Computed values

| crystal | symmetry | system | method | result | experimental value |
|---|---|---|---|---|---|
| Be8MoMg7Si16P32 | I-4 | - | r2SCAN meta-GGA | density 2.47 g/cm³; energy above competing phases 89 meV/atom; cohesive energy 4.01 eV/atom | - |
| ZnSc8In4O18 | P3 | no spin | r2SCAN meta-GGA | density 5.13 g/cm³; cohesive energy 5.96 eV/atom | - |
| CsSiTe3 | Cc | - | r2SCAN meta-GGA | density 4.47 g/cm³; energy above competing phases -9 meV/atom; cohesive energy 3.02 eV/atom | CsSiTe3 (monoclinic): density 4.74 g/cm³ (calculated from X-ray cell) |
| ordered In0.5Ga0.5O | R-3m | - | r2SCAN meta-GGA | density 7.12 g/cm³; energy above competing phases 49 meV/atom; cohesive energy 4.37 eV/atom; states at Fermi level 0.02 per eV per atom | - |
| Nb3LaO9 | C2/m | - | r2SCAN meta-GGA | density 5.07 g/cm³; energy above competing phases 26 meV/atom; cohesive energy 6.87 eV/atom | - |
| Ge12Sb6NTe24 | Cm | without spin polarization | r²SCAN+rVV10 | density 6.14 g/cm³; cohesive energy 3.01 eV/atom; states at Fermi level 0.369 per eV per atom | - |
| Pd2LaO4 | I41/a | without spin polarization | r2SCAN meta-GGA | density 7.61 g/cm³; cohesive energy 5.12 eV/atom; states at Fermi level 0.735 per eV per atom | - |
| SrLa4Pt4 | Pnma | no spin | r2SCAN meta-GGA | density 9.91 g/cm³; cohesive energy 5.55 eV/atom; states at Fermi level 0.745 per eV per atom | - |
| AlAuCa | Pnma | - | r2SCAN meta-GGA | density 6.90 g/cm³; energy above competing phases -47 meV/atom; cohesive energy 3.78 eV/atom; states at Fermi level 0.32 per eV per atom | - |
| SrLiN | Pnma | - | r²SCAN+rVV10 | density 3.67 g/cm³; cohesive energy 3.43 eV/atom | - |
| PbIn16As15 | I-43m | without spin polarization | r²SCAN+rVV10 | density 5.74 g/cm³; cohesive energy 3.15 eV/atom; states at Fermi level 0.208 per eV per atom | - |
| ZrHfN | P-3m1 | - | r2SCAN meta-GGA | density 9.85 g/cm³; energy above competing phases 24 meV/atom; cohesive energy 6.96 eV/atom; states at Fermi level 0.85 per eV per atom | - |